Ni2B2ClF9 (P1), dopants on mutually distant sites / vdW-DF-cx (remark: not the ground state) / total magnetic moment per cell: 8 μB / maximum atom-resolved spin moment: 1.726 μB
SrNi2F6 (strontium nickel fluoride) (P-31m), Cu-on-Ni substitution, sublattice concentration 1/6 / LDA+U (remark: doubtful) / total magnetic moment per cell: 9 μB / maximum atom-resolved spin moment: 1.763 μB
ilmenite cadmium metastannate (R-3), Ca-on-Sn substitution, sublattice concentration 1/8 / PBEsol / total magnetic moment per cell: 2 μB / maximum atom-resolved spin moment: 0.171 μB
CoTeBr (Cm), neutral Br vacancy, 36-site supercell / r2SCAN+rVV10 / total magnetic moment per cell: 1 μB / maximum atom-resolved spin moment: 0.712 μB
ordered SnS0.8Se1.2 (P3m1), Sb-on-Sn substitution (site 4 of 5), sublattice concentration 1/15 / rVV10 (remark: doubtful) / total magnetic moment per cell: 0.233 μB / maximum atom-resolved spin moment: 0.025 μB
half-Heusler TiPtGe (F-43m), V substituting for Ge, 12.5% V / r2SCAN / total magnetic moment per cell: 1 μB / maximum atom-resolved spin moment: 1.503 μB
Mg6SnO8 (magnesium tin oxide) (Fm-3m), Cu-on-Mg substitution, sublattice concentration 1/24 / PBEsol / total magnetic moment per cell: 1 μB / maximum atom-resolved spin moment: 0.613 μB
Hf-Ti-Fe-Ir compound HfTiFeIr (F-43m), neutral Hf vacancy, 32-site supercell / r2SCAN (remark: doubtful: a reported test of magnetic order or of stability may not show what is said of it) / total magnetic moment per cell: 9.356 μB
NaBaHfNbO6 (F-43m), W-on-Nb substitution, sublattice concentration 1/4 / mBJ (remark: doubtful) / total magnetic moment per cell: 0.324 μB / maximum atom-resolved spin moment: 0.083 μB
tetragonal SnTiO3, Sb-on-Sn substitution, sublattice concentration 1/8 / MVS (remark: doubtful) / total magnetic moment per cell: 0.106 μB / maximum atom-resolved spin moment: 0.017 μB
Li3H3N2 (Pm), neutral H vacancy (site 1 of 2), 32-site supercell / r2SCAN / total magnetic moment per cell: 1 μB / maximum atom-resolved spin moment: 0.554 μB
BaGa (R-3m), neutral O interstitial, 28-atom cell / HSE06 (remark: doubtful: a hybrid seldom loses a moment, so this one has probably kept a false state from its start) / total magnetic moment per cell: 0.000 μB / maximum atom-resolved spin moment: 0.025 μB
ZnIn2SiO6 (R-3), Fe-on-Si substitution, sublattice concentration 1/4 / PBEsol / total magnetic moment per cell: 2 μB / maximum atom-resolved spin moment: 1.716 μB
SnPtO4 (tin platinum oxide) (I4_1md), N-on-O substitution (next to 1 Pt and 2 Sn), sublattice concentration 1/16 / WC / total magnetic moment per cell: 1 μB / maximum atom-resolved spin moment: 0.693 μB
tetragonal perovskite potassium niobate, Co-on-Nb substitution, Co doping level: 25% / PBEsol / total magnetic moment per cell: 1.999 μB / maximum atom-resolved spin moment: 1.043 μB
CaPdO3 (Cmcm), neutral Ca vacancy, 30-atom cell / optB86b-vdW / total magnetic moment per cell: 2 μB / maximum atom-resolved spin moment: 0.242 μB
galena (lead(II) sulfide), Sb-on-S substitution, Sb doping level: 6.25% / B3PW91 / total magnetic moment per cell: 1 μB / maximum atom-resolved spin moment: 0.290 μB
K3PtH5 (potassium platinum hydride) (P4/mbm), Ag-on-Pt substitution, sublattice concentration 1/4 / AM05 / total magnetic moment per cell: 1 μB / maximum atom-resolved spin moment: 0.198 μB
Ba2IrO4 (barium iridium oxide) (P4/mmm), Cl-on-O substitution, sublattice concentration 1/16 / LDA (remark: not the ground state; doubtful: the moment doesn't fit the electron count, so bands are partly filled on this k-mesh) / total magnetic moment per cell: 10.58 μB / maximum atom-resolved spin moment: 1.493 μB
ordered Si0.5Ge0.5O2 (Cmmm), neutral Ge vacancy, 24-site supercell / r2SCAN / total magnetic moment per cell: 3.975 μB / maximum atom-resolved spin moment: 0.584 μB
Ce-Pd-Al compound CePd2Al2 (Cmme), Li-on-Pd substitution (4-fold site), sublattice concentration 1/12 / PBEsol / total magnetic moment per cell: 3.497 μB / maximum atom-resolved spin moment: 0.446 μB
zircon (ZrSiO4), Ir-on-Zr substitution, sublattice concentration 1/6 / PBEsol / total magnetic moment per cell: 0.999 μB / maximum atom-resolved spin moment: 0.664 μB
MgV2O4 (magnesium vanadium oxide) (Imma), Ag-on-Mg substitution, sublattice concentration 1/4 / HISS / total magnetic moment per cell: 15 μB / maximum atom-resolved spin moment: 1.708 μB
Y6RuI10 (yttrium ruthenium iodide) (P-1), neutral I self-interstitial, 34-site supercell / PBEsol (remark: doubtful: the moment doesn't fit the electron count, so bands are partly filled on this k-mesh) / total magnetic moment per cell: 2.5 μB / maximum atom-resolved spin moment: 0.154 μB